Computed values

| Crystal | Space group | Case | Functional | Remark | Result |
|---|---|---|---|---|---|
| zinc-blende GaSb | F-43m | Si on Sb's site next to a vacancy of Sb, charge +2, Cs symmetry, local vibrational mode: the 3rd highest of 3, mainly a stretch of Ga-Si | r2SCAN | - | fraction of the mode's kinetic energy localized on the defect's Si atom 0.74; mode KE fraction on one Ga (2.45 Å from defect Si) 0.16; mode KE fraction on one Ga (2.38 Å from defect Si) 0.07; angle between ⟨110⟩ and the displacement of the defect Si atom 17 deg |
| the gas-phase reaction Zr(nPr)(OMe)3 → Zr(OMe)3 + nPr | - | - | a collision-limit estimate on CCSD(T)//PBE0-D3(BJ) | not checked against measurements | log10 of the upper limit to the high-pressure-limit rate constant (s⁻¹) at 400 °C -1.7 |
| Ge(111) with one H on each top Ge atom | - | etch step I(g) → I (on its neighbour Ge), with the surface's Ge-Ge parted (the first reaction of I• near the Ge-Ge back bond of (*Ge)GeI3; once the site has reacted with 2 HI), cell area 1.25 nm² | r2SCAN+rVV10 | its electronic state is in doubt | germanium-iodine distance in the transition-state geometry, for the bond that forms 3.78 Å; lower bound on the barrier's imaginary frequency along the reaction coordinate at the transition state 48 cm-1 |
| regular Si-Si bond site in the near-interface region of SiO2 on (001)-oriented Si0.75Ge0.25 pseudomorphically strained to Si | - | 1.5 Å into the Si0.75Ge0.25 from interface 1, total charge 0, reaction: Si-Si + H2 → Si-H + H-Si | r2SCAN+rVV10 | one path at one site in one model; not checked against measurements | forward energy barrier 1.04 eV; barrier height for the reverse reaction 1.46 eV; energy change of the reaction (products minus reactants) -0.42 eV |
| W atom dissolved interstitially in amorphous Si4O5N2 | - | charge state +3, averaged over the lowest-energy site in each cell | r2SCAN | this method missed its lab check; a learned potential made the glass | shortest interatomic distance from W 1.92 Å |
| amorphous oxide of In and Zn in the atomic ratio 1:2 | - | mean spectrum of 8 random O atoms, undefected host, quenched structure no. 1, broadening width 1 eV, energies corrected to reproduce the experimental peak in ZnO | LAK with a full core hole on r2SCAN geometries | such values missed their lab check; a learned potential made the glass | O K-edge XANES onset energy at σ = 0.25 Mb 531.55 eV; O K-edge XAS centroid (528–548 eV) 538.34 eV; position of the 1st of 2 absorption peaks at the O K edge 534.1 eV; energy of the 2nd of 2 maxima in the oxygen K-edge X-ray absorption spectrum 537.0 eV |
| wurtzite GaN with Cr on 16.7% of the cation sites | - | stress-free, one quasi-random Ga40Cr8N48 cell, uniform polarization reversal through the layered hexagonal structure | r2SCAN | not checked against measurements | ferroelectric switching barrier 345.3 meV per formula unit; energy of the switched state relative to the initial state, with the dopant sites unchanged 3.7 meV per formula unit; P_sp (half the switching charge along c) 129.8 μC/cm2 |
| amorphous oxide of In and Zn in the atomic ratio 5:1 | - | O atom (bonded to 2 In and 2 Zn; 3.42 Å from the defect) at an O vacancy (charge +2; the missing O was bonded to 3 In and 1 Zn; nearest metals Zn at 1.3 Å, In at 2.3 Å, In at 2.4 Å, In at 2.9 Å and Zn at 3.2 Å) | LAK on r2SCAN geometries | such values missed their lab check; a learned potential made the glass; includes a lasting rearrangement of the glass | nuclear quadrupole coupling constant C_Q of ¹⁷O 2.30 MHz |